DFT results

[DFT (PBEsol)] Ru_Al at the Σ3 (112)[1-10] STGB in CsCl-type NiAl, areal solute density 1/0.80 nm⁻² (remark: not checked against measurements; a lower, rearranged form isn't counted): segregation energy from a substitutional site in bulk NiAl (negative if bound) (most stable site) = -0.49 eV
[r2SCAN meta-GGA] amorphous InGaZnO4 of low density (5.24 g/cm³), Ga atom (bonded to 4 O at 1.83 to 1.89 Å) (the higher in coupling of 2 such), defect-free, quenched sample 4 (remark: such values missed their lab check; a learned potential made the glass): quadrupole coupling C_Q of ⁷¹Ga = 15.5 MHz, field-gradient asymmetry η = 0.43
[HSE06 on r2SCAN geometries] amorphous indium gallium zinc oxide with an atomic ratio of In:Ga:Zn = 3:2:1, O atom (of a hydroxyl; neighbours In at 2.07 Å (which has 5 O), In at 2.14 Å (6 O); H at 0.976 Å; 0.98 Å from the defect) at interstitial H (charge +1; as a hydroxyl; nearest metals In at 2.6 Å, Ga at 2.6 Å, In at 2.8 Å, In at 3.1 Å and In at 3.1 Å) (remark: such values missed their lab check; a learned potential made the glass; includes a lasting rearrangement of the glass; the sign means little, as η is near 1): quadrupole coupling C_Q of ¹⁷O = 6.08 MHz, field-gradient asymmetry η = 0.97
[RPBE//r2SCAN+rVV10] Si(110), H-capped at every top Si atom, with Cl in place of 4.8 H per nm², removal of one surface atom as SiCl2(g), 1.25 nm² surface cell (remark: not checked against measurements; an upper bound): removal energy (at the easiest site found, with any ligands taken from the surface) = 3.60 eV
[r2SCAN meta-GGA] P substituting for Al at the coincidence interface of Al3Sc(111) with Ti(0001), one solute atom per 0.87 nm², matched at 1:4 surface cells, rotated by 0°, Ti strained by -1.6% and -1.6% (remark: this method missed its lab check; an idealized interface, with no sites tried inside the Ti; a lower structure may exist; a lower, rearranged form isn't counted; the conductor would break within itself first): Rice-Wang change in the work of separation per solute atom (negative if embrittling) (solute on the Al3Sc fracture surface) = -0.24 eV, change in the work of separation per area (solute on the Al3Sc fracture surface) = -0.04 J/m²
[ωB97M-V//ωB97X-D3(BJ)] gaseous Zr(MeCp)Me, name: methyl(methylcyclopentadienyl)zirconium: ground-state spin multiplicity = 3
[r2SCAN ΔSCF on r2SCAN+rVV10 geometries] β-Si3N4 (0001) with surface densities of 6.0 nm⁻² for NH2 and 6.0 nm⁻² for NH, Ru atom (in C8H10O2Ru; bonded to 6 C, and to N of the surface) of the adsorbed product of the step Ru(dmbd)(CO)3 → Ru(dmbd)(CO)2* + CO (dmbd = 2,3-dimethylbutadiene), coverage = 0.67/nm2 (remark: its lab check passed, but had no case like this; its calibration, in a metal, may not carry over; the product may have lower forms; less sure for a transition metal in a compound): core-level Ru 3d5/2 binding energy (from the vacuum level of the adsorbate-free surface, calibrated to one measured line) = 285.00 eV
[DFT (PBEsol)] hydroxylated monoclinic HfO2(-111), with 2.3 terminal OH and 2.3 bridging OH per nm², band of the antisymmetric C-H stretch of CH3 bonded to C (2 modes per cell) at the reacting site after the step OH* + EtSH → SEt* + H2O, 1.3 nm² cell (remark: not checked against measurements; the product may have lower forms): infrared intensity (per cell, field normal to the surface) = 20 km/mol
[r2SCAN ΔSCF] metal-insulator-metal structure with Pt(111) electrodes and an amorphous ZrO2 dielectric, Zr atom (bonded to 6 O at 2.04 to 2.45 Å and 1 Pt at 2.81 Å; 2.8 Å into the amorphous ZrO2 from the electrode's outer plane) in a stack (remark: atoms' shifts narrowly missed their lab check; one small model of the interface; the shift's zero is unsure by a few tenths of an eV): core-level Zr 3d binding-energy shift (relative to the mean line 3 to 5.5 Å from the metal in the amorphous ZrO2) = -0.01 eV
[RPBE//rev-vdW-DF2] HCOOH* dissociation to COOH* and H* on the PhEt-covered Ru(0001) surface (1.3 PhEt/nm²), 1.59 nm² cell, PhEt: ethylbenzene (remark: the clean surface's cell may differ in width): energy of the transition state less that on the clean surface, both relative to the gas = 0.47 eV
[HSE06 hybrid DFT] N DB with two Si back bonds near the Si3N4/GaN interfaces on the polar faces, 2.4 Å into the amorphous Si3N4 from interface 2, the N face, (000-1), of GaN against Si3N4, total charge 0, reaction: N-H + H′2 → N-H′ + HH′ (remark: one path at one site in one model; an end point may not be fully relaxed; more than one step, with one saddle converged; the path dips below its start; not checked against measurements): forward barrier = 1.10 eV
[PBEsol ΔSCF on HSE06 geometries] amorphous InGaZnO4 capped with amorphous Al2O3, O atom (bonded to 1 Ga at 1.78 Å and 2 Zn at 1.95 to 1.96 Å; 4.0 Å from the defect's centre; 1.3 Å into the amorphous InGaZnO4 from the interface) at an O vacancy with added N (charge +2; spin moment 1 μB; 2.6 Å into the amorphous InGaZnO4 from the interface) in a stack (remark: atoms' shifts narrowly missed their lab check; one small model of the interface; includes a wider rearrangement of the stack; atoms move off their sites): initial-state part of the O 1s shift (relative to the mean line inside the amorphous InGaZnO4 without the defect) = 0.35 eV, final-state (screening) part of the O 1s shift (relative to the mean line inside the amorphous InGaZnO4 without the defect) = 0.36 eV
[RPBE on rescaled r2SCAN geometries] tetragonal TaP in I4_1md, No. 109, freestanding nanowire (growth direction [110], diameter 1.24 nm), 36-atom Ta18P18 repeat unit (remark: partly reconstructed from the ideal cut): density of states at the Fermi level = 0.497 states/(eV atom)
[RPBE-D3//r2SCAN+rVV10] tricarbonyl(2,3-dimethylbutadiene)ruthenium adsorbed on 4H-SiC(0001), with one OH on each top Si atom, coverage 1.02 per nm², intact (remark: not checked against measurements; an idealized termination): adsorption energy (negative if bound) = -0.56 eV
[HSE06 on r2SCAN geometries] amorphous indium gallium zinc oxide with an atomic ratio of In:Ga:Zn = 3:1:1, O atom (bonded to 4 In; 2.84 Å from the defect) at interstitial H (charge -1; as H on metal; nearest metals Ga at 1.7 Å, In at 1.8 Å, Zn at 2.7 Å, In at 3.2 Å and In at 3.3 Å) (remark: such values missed their lab check; a learned potential made the glass; usually not the lowest form at this charge): quadrupole coupling C_Q of ¹⁷O = 1.83 MHz
[r2SCAN on r2SCAN+rVV10 geometries] organosilicate glass (SiCOH) with CH3/Si = 2/3 (Si27C18O45H54 model), reaction Si-O + H2 → Si-H + H-O of one molecule with one Si-O bond, at one 1.63 Å bond in a bridge with Si–O–Si angle 140°, chosen for an energetically low product, nearest neighbours 3 O and 1 C for the attacked Si and 2 Si for the leaving O (remark: barely checked against measurements; the glass is a bond-switching model; probably about 0.2 eV too low, to judge by coupled cluster on molecules): transition-state energy (relative to the free gas and the empty glass) = 2.55 eV, activation barrier (from the molecule's lowest state beside the bond) = 2.58 eV